Calculated properties

We ran DD-r²SCAN on Ni on Si's site in 3C-SiC (space group F-43m) (in its lowest form at each charge) (remark: not checked against measurements) and found that its transition level above valence band (+1/0) is 0.64 eV, its pressure coefficient of the transition level's height above the valence band (+1/0) is 8 meV/GPa and its pressure coefficient of the transition level's depth below the conduction band (+1/0) is -9 meV/GPa.
When the reaction O-[C10H23Si]* + MoCl5 → O-MoCl4* + [C10H23Si]Cl at a full inhibitor layer of (dimethylamino)dimethyl(octyl)silane (bound by SiMe2(nOct)(NMe2) + H* → SiC10H23* + C2H7N; 2.7 per nm²), less one molecule per cell, on a-Al₂O₃ (7.2 OH/nm²) (surface cell area 1.11 nm²) is calculated with rev-vdW-DF2//r²SCAN+rVV10 (remark: not checked against measurements; energies may be too low, as the slab itself rearranged; one patch of a glass that a learned potential made; the slab has a lower form), the reaction energy (from the separated reactants to the adsorbed products) is -0.81 eV.
When gaseous Ru(C6H6)2 (name: bis(benzene)ruthenium) is calculated with ωB97X-D3(BJ), the zero-point energy is 5.604 eV.
When the SiF₄ adsorption complex on clean Pt(111) (undissociated, 0.94 molecules/nm²) is calculated with r²SCAN+rVV10, the deformation energy of the surface is 0.00 eV, the deformation energy of the adsorbate is 0.00 eV, the interaction energy of the deformed adsorbate and surface is -0.35 eV, the nonlocal dispersion term of the adsorption energy is -0.24 eV, the zero-point energy change on adsorption is 0.01 eV and the highest harmonic wavenumber of the adsorbate is 1021 cm-1.
When the reaction Ta(NMe2)5 → Ta(NMe2)4* + NMe2* (Ta(NMe2)5 = pentakis(dimethylamido)tantalum) at a full inhibitor layer of bis(dimethylamino)dimethylsilane (bound by SiMe2(NMe2)2 → SiC4H12N* + C2H6N*; 1.3 per nm²), less one molecule per cell, on clean W(110) surface (surface cell area 1.48 nm²) is calculated with r²SCAN+rVV10, the reacting Ta-N distance at the transition state is 2.98 Å and the reacting N-W distance at the transition state is 2.15 Å.
We ran HSE06-D3(BJ)//r²SCAN+rVV10 on the reaction Hf* + SiBr4(g) → [1 Si in Hf's place]* + HfBr4(g) at a top Hf atom (originally bonded to 6 O) on bare monoclinic HfO2(-111) (1.31 nm² cell) (remark: not checked against measurements) and found that its reaction energy of the conversion is 1.06 eV.
We ran PBEsol + Boltzmann transport with a constant mean free path on Mg3Cd (space group P63/mmc) (r2SCAN structure) (remark: the same calculation in r2SCAN missed its lab check) and found that its ordinary weak-field Hall coefficient at 295 K (negative if electron-like) (field along a) is 1.52 ×10⁻¹⁰ m³/C, its ordinary weak-field Hall coefficient at 295 K (negative if electron-like) (field along c) is 2.26 ×10⁻¹⁰ m³/C and its ordinary weak-field Hall coefficient at 295 K (negative if electron-like) (averaged over directions) is 1.77 ×10⁻¹⁰ m³/C.
We ran HSE06 on a freestanding InSe monolayer with one Se atom replaced by CH (remark: not checked against measurements) and found that its formation energy when neutral (from graphite, H2 gas and solid Se) is 3.79 eV.
When the He–V pair (neutral atoms, isolated) (lowest state found, E(AB) − E(A) − E(B)) is calculated with scalar-relativistic r²SCAN (remark: not checked against measurements; r2SCAN's free V atom has a configuration that isn't the lowest in CCSD(T)), the interaction energy (1 Å apart) is 12.79 eV, the interaction energy (1.1 Å apart) is 7.985 eV, the interaction energy (1.2 Å apart) is 4.908 eV, the interaction energy (1.3 Å apart) is 2.985 eV, the interaction energy (1.4 Å apart) is 1.806 eV and the interaction energy (1.5 Å apart) is 1.099 eV.
When a Ga atom (with a share of the trapped electrons; neighbours O at 1.84, 1.90 and 1.94 Å; nearest metal Ga at 2.55 Å; 4.61 Å from the defect) at an O vacancy holding one H (charge -1; as H on metal; the missing O was bonded to 3 Ga; nearest metals Ga at 2.1 Å, Ga at 2.2 Å, Ga at 2.3 Å, Ga at 3.1 Å and Ga at 3.7 Å) in amorphous In-Ga mixed oxide with a molar In-to-Ga ratio of 1:5 is calculated with r²SCAN (remark: not checked against measurements; a learned potential made the glass; metals trap two of the electrons, and in HSE06 such forms are almost never as stable as charge +1; includes a lasting rearrangement of the glass; without the cell's charged background, about 0.2 eV higher per unit of positive charge; with the core hole its sign may differ), the initial-state Ga 1s binding-energy shift (relative to its element's mean in the defect-free film) is 0.14 eV and the initial-state Ga 1s binding-energy shift (relative to the same atom without the defect) is 0.10 eV.
We ran CCSD(T)//PBE0-D3(BJ) on the gas-phase reaction BiMe2(NHMe) → BiMe2 + NHMe (remark: not checked against measurements) and found that its bond dissociation enthalpy at 298 K is 207.7 kJ/mol.
When Au3 cluster on Mo(110) (most favorable lying-down configuration) is calculated with r²SCAN+rVV10, the shortest Au-Au distance within the cluster is 2.92 Å, the shortest distance to a surface Mo atom is 2.68 Å, the net Bader charge on the cluster is -1.54 e, the net Hirshfeld spin moment on the cluster is 0.0 μB and the adhesion energy against the free cluster frozen in this shape (positive if bound) is 9.35 eV.